We ran HSE06 on ZnMg2SeS2 (space group Cmc2_1, #36) and found that its net moment is 0.00 μB per atom.